Calculated properties

[DFT-r2SCAN] Ni₂Al [P3̄m1], ε_[112̄0] = +4.5%, uniaxial: mean transverse strain = -1.529 %
[DFT-PBE] Zn₃InGaO₆ [R3m], ε_[0001] = +1%, uniaxial: mean transverse strain = -0.299 %
[DFT-PBEsol] Zr₃Mn₈Si [P3m1], ε_[0001] = -2.4%, uniaxial: mean transverse strain = 0.829 %
[DFT-r2SCAN] Mg₂Cd₃Te₅ [R3m], ε_[0001] = -2%, uniaxial: mean transverse strain = 0.575 %
[DFT-PBEsol] Mo₄InSe₈ [F4̄3m], ε_[110] = -1.5%, uniaxial (remark: doubtful: the cells may differ in a second way, such as a distortion that only some of them made, so their differences needn't come from the stated change): mean transverse strain = 0.647 %
[DFT-PBE] Pb₄SnSe₅ [I4/mmm], ε_[001] = -1.6%, uniaxial: mean transverse strain = 0.150 %
[DFT-PBE] In2SbAs [P-4m2], +3% uniaxial strain along [001]: mean transverse strain = -0.978 %
[DFT-PBE] CdZnTe₂ [P4̄m2], ε_[001] = +0.8%, uniaxial: mean transverse strain = -0.296 %
[DFT (LDA)] Mg2TiGeO6 [R3], +1% uniaxial strain along [0001]: mean transverse strain = -0.198 %
[DFT-PBEsol] In₅Sb₄As [R3m], ε_[0001] = -3%, uniaxial: mean transverse strain = 0.774 %
[DFT-PBEsol] Mg2SSe [P-4m2], +0.8% uniaxial strain along [001]: mean transverse strain = -0.332 %
[DFT-PBE] LiMg2 [P63/mmc], +1% uniaxial strain along [0001]: mean transverse strain = -0.078 %
[DFT-PBEsol] TiVO₄ [P4̄2₁m], ε_[110] = -3%, uniaxial: mean transverse strain = 0.964 %
[DFT-PBE] LiBaGaF₆ [P3̄1c], ε_[0001] = +0.5%, uniaxial: mean transverse strain = -0.165 %
[DFT-PBE] Ta₃TiVC₅ [I4mm], ε_[001] = +1.5%, uniaxial: mean transverse strain = -0.223 %
[DFT-PBEsol] Cu₂ZnHfSe₄ [I4̄], ε_[001] = +1%, uniaxial: mean transverse strain = -0.432 %
[DFT-PBEsol] corundum divanadium trioxide [R3̄c], ε_[0001] = -2.4%, uniaxial: mean transverse strain = 0.984 %
[DFT-r2SCAN] TaVN₂ [P6̄], ε_[11̄00] = +1.5%, uniaxial: mean transverse strain = -0.382 %
[DFT-PBE] alpha-lithium aluminium oxide, ε_[0001] = -0.5%, uniaxial: mean transverse strain = 0.030 %
[DFT-PBE] rhombohedral Sb [R-3m], +0.75% uniaxial strain along [0001]: mean transverse strain = -0.131 %
[DFT-PBEsol] Mo3CrN4 [P-3m1], +0.8% uniaxial strain along [1-100]: mean transverse strain = -0.188 %
[rev-vdW-DF2] hexagonal Ge2Sb2Te5 [P-3m1], +2% uniaxial strain along [1-100]: mean transverse strain = -0.587 %
[DFT-PBE] Zr₃O [R3̄c], ε_[0001] = +0.5%, uniaxial: mean transverse strain = -0.146 %
[DFT-PBEsol] Zr₅Al₂C₃ [R3̄m], ε_[0001] = -2.4%, uniaxial: mean transverse strain = 0.498 %